First-principles data

HSE06 predicts that a pair made of a substitutional zinc impurity at the gallium site and a fluorine interstitial defect (Zn_Ga–F_i) in alpha-GaN (remark: Zn_Ga–F_i(+1) can rearrange into a lower defect; Zn_Ga–F_i can rearrange into a lower defect; F_i can rearrange into a lower defect) has an Eb ((Zn_Ga–F_i)^+1 formed from Zn_Ga^0 + F_i^+1, positive means attraction) of 0.62 eV.

r2SCAN predicts that a (100)-oriented cubic LaMgZn2 surface in Fm-3m, No. 225 (LaMg-terminated, with 2 Zn beneath) has a vacuum work function of 3.1 eV.

r²SCAN with HSE06 band edges gives Al on Ge's site in α-Ga4GeO8 in C2/m an acceptor level (0/-1) above Ev of 1.48 eV and an acceptor level (0/-1) below Ec of 2.77 eV.

r2SCAN gives a pair made of a substitutional niobium impurity at the tungsten site and a substitutional oxygen impurity at the sulfur site (Nb_W–O_S) in 2H-WS2 in P6_3/mmc, No. 194 an energy of the lowest-lying structure found with net charge -1 and pair distance 3.96 Å, referenced to the closest pair of 0.17 eV, an energy of the lowest-lying structure found with net charge -1 and pair distance 4.6 Å, referenced to the closest pair of 0.21 eV and an energy of the lowest-lying structure found with net charge -1 and pair distance 5.06 Å, referenced to the closest pair of 0.15 eV.

r2SCAN predicts that a neutral vacant oxygen site (Va_O) in triclinic BaAg2CuV2O8 in P-1, No. 2 (2i site at (0.27, 0.15, 0.11), O-rich conditions) has an E_f of 2.9 eV.

r²SCAN with HSE06 band edges predicts that the barium self-interstitial (Ba_i) in hexagonal BaAl2O4 in P6_3, No. 173 (remark: further charges may be stable) has a number of unpaired electrons per defect of charge +2 of 0.00 and a number of unpaired electrons per defect of charge +1 of 1.

r²SCAN+rVV10 predicts that a (100)-oriented monoclinic Ba6TeSe2S3 surface in C2/m, No. 12 (Ba-terminated, with BaSeS beneath) has a vertical relaxation of surface barium (negative towards the centre of the slab) of -0.04 Å.

r²SCAN+rVV10 with HSE06 band edges gives the fluorine self-interstitial (F_i) in triclinic BaSb2F12 in P-1, No. 2 (at the allowed chemical potentials that minimize its formation energy) a ΔEf(q = +1) with the Fermi energy at the VBM of 0.55 eV, a ΔEf(q = 0) with the Fermi energy at the VBM of 2.46 eV and a ΔEf(q = -1) with the Fermi energy at the VBM of 5.46 eV.

r²SCAN+rVV10 with HSE06 band edges predicts that a substitutional chromium impurity at the palladium site (Cr_Pd) in monoclinic PdGeO4 in C2/m, No. 12 has an E_ZPL (hole capture, initial charge -1) of 2.08 eV, a relaxation energy for hole capture in charge state -1 of 0.36 eV, a mean phonon energy Eph for capture of a hole by the -1 charge state of 71 meV, a lower-bound estimate of the Huang–Rhys parameter S for hole trapping in charge state -1 of 5.1, a classical hole capture barrier (q = -1) of 2.04 eV and a PL peak position for radiative hole capture by the -1 charge state of 1.72 eV.

r2SCAN predicts that a (001)-oriented Co2P-type MnFeP surface (Mn-terminated, with P beneath) has an average surface stress (fxx + fyy)/2 (positive in tension) of 2.4 N/m.

HSE06 predicts that a (110)-oriented orthorhombic Ti3O3N2 surface in Cmcm, No. 63 (terminated by 2 N, with O beneath, from the bulk band edges) has an E_vac − E_CBM of 4.0 eV.

r²SCAN with HSE06 band edges gives a vacant sulfur site (Va_S) in orthorhombic BaCuScS3 in Cmcm, No. 63 (8f site, fractional coordinates 0, 0.37, 0.55) (remark: further charges may be stable) an E_ZPL (hole capture, initial charge +1) of 1.13 eV, a relaxation energy for hole capture in charge state +1 of 0.61 eV, a mean phonon energy Eph for capture of a hole by the +1 charge state of 23 meV, a lower-bound estimate of the Huang–Rhys parameter S for hole trapping in charge state +1 of 26.5, a classical hole capture barrier (q = +1) of 0.11 eV and a PL peak position for radiative hole capture by the +1 charge state of 0.53 eV.

HSE06 predicts that interstitial V in columbite-type MgV2O6 in Pbcn (remark: further charges may be stable) has a transition level (+5/+4) above Ev of 1.74 eV, a transition level (+5/+4) below Ec of 1.82 eV, a transition level (+4/0) above Ev of 2.23 eV and a transition level (+4/0) below Ec of 1.33 eV.

HSE06 gives a (010)-oriented monoclinic Ca2V2O7 surface in C2/m, No. 12 (Ca-terminated, with 2 O beneath, from the bulk band edges) an E_vac − E_CBM of 1.9 eV.

r²SCAN with HSE06 band edges gives a hydrogen interstitial defect (H_i) in monoclinic MgWO4 (at the allowed chemical potentials that minimize its formation energy) (remark: further charges may be stable) a defect formation enthalpy with the Fermi energy at midgap of -0.15 eV.

HSE06 gives the gallium self-interstitial (Ga_i) in CuPt-type InGaP2 (remark: further charges may be stable) a triple donor level (+3/+2) above Ev of 0.45 eV, a triple donor level (+3/+2) below Ec of 1.04 eV, a double donor level (+2/+1) above Ev of 0.59 eV, a double donor level (+2/+1) below Ec of 0.90 eV, a donor level (+1/0) above Ev of 1.47 eV and a donor level (+1/0) below Ec of 0.01 eV.

r2SCAN gives a (120)-oriented orthorhombic ZnAlON surface in Pca2_1, No. 29 (ZnAlON-terminated, with ZnAlON beneath, from the bulk band edges) an E_vac − E_CBM of 3.4 eV.

HSE06 predicts that a (101)-oriented tetragonal KNaPrNbO5 surface in P4/nmm, No. 129 (Na-terminated, with 2 O beneath, from the bulk band edges) (remark: 4f levels left out) has an ionization potential (IP) of 5.2 eV.

r²SCAN with HSE06 band edges predicts that a lithium antisite on the magnesium site (Li_Mg) in hexagonal LiMg4Os2H13 in P6_3/mmc, No. 194 (4f site (1/3, 2/3, 0.55), chemical potentials fixed by the decomposition products) (remark: further charges may be stable) has a ΔEf(q = +1) with the Fermi energy at the VBM of 0.50 eV and a ΔEf(q = -1) with the Fermi energy at the VBM of 3.34 eV.

r²SCAN+rVV10 gives BiTe2Br4 in P-1 an atomic volume of 35 Å3/atom.

r²SCAN with HSE06 band edges predicts that interstitial O in AgMnO4 in P21/c has a number of unpaired electrons per defect of charge +1 of 1, a number of unpaired electrons per defect of charge 0 of 0.00 and a number of unpaired electrons per defect of charge -1 of 1.

r2SCAN predicts that Al migration by the interstitial mechanism in SiC in F-43m (3C, charge +3) has a migration barrier for 3D percolation of 3.07 eV.

r²SCAN+rVV10 gives a (10-1)-oriented monoclinic MoSbOF9 surface in P2_1/c, No. 14 (O-terminated, with F, F (out of SbF2), Mo, 2 F, F, F, F, F, O, SbF (out of SbF2), F, SbF2 and Mo beneath) a calculated surface band gap of 3.66 eV.

r²SCAN+rVV10 predicts that a (001)-oriented tetragonal MgSn3Te4 surface in P4/mmm, No. 123 (Sn-terminated, with Te beneath and, on the other side, SnTe-terminated, with Sn beneath) has an average surface energy of 0.32 J/m2 and an average isotropic surface stress (positive = tensile) of -0.2 N/m.

r2SCAN predicts that dilute-limit Bi incorporation in hexagonal WC in P-6m2, No. 187 (remark: it replaces W; with a chemical potential of -0.35 eV for the replaced atom) has a heat of solution ΔH_sol from the pure element of 8.07 eV.

r²SCAN+rVV10 with HSE06 band edges gives a vacant tellurium site (Va_Te) in orthorhombic CaYCuTeSe2 in Cmcm, No. 63 (at the allowed chemical potentials that minimize its formation energy) (remark: further charges may be stable) a defect formation enthalpy with the Fermi energy at midgap of 2.92 eV.

HSE06 gives La on Sr's site in Sr2CuGaO3S in P4/nmm (site 2c at 0.25 0.25 0.18) a donor level (+1/0) above Ev of 2.04 eV and a donor level (+1/0) below Ec of 0.02 eV.

HSE06 predicts that a (101)-oriented tetragonal Ti2Pt2AlSb surface in I-42d, No. 122 (terminated by a half-occupied layer of Pt, with TiSb beneath, from the bulk band edges) has an E_vac − E_CBM of 3.3 eV.

r2SCAN predicts that a (10-11)-oriented hexagonal HoCd2 surface in P6/mmm, No. 191 (Cd-terminated, with Ho beneath) has an average surface stress (fxx + fyy)/2 (positive in tension) of 0.6 N/m.

r2SCAN predicts that a (211)-oriented cubic Cu3(AsF6)F6 surface in Im-3m, No. 229 (terminated by a half-occupied layer of Cu, with F beneath) has a μ_loc (topmost Cu atoms) of 0.65 Bohr magnetons.

HSE06 gives a (001)-oriented tetragonal Ag2GaAlTe4 surface in I-4, No. 82 (terminated by a half-occupied layer of AgGa, with 2 Te beneath, from the bulk band edges) an E_vac − E_CBM of 3.8 eV.

r2SCAN predicts that a (100)-oriented orthorhombic Gd2HfO5 surface in Cmcm, No. 63 (Gd2HfO5-terminated, with Gd2HfO5 beneath) has a calculated surface band gap of 3.75 eV.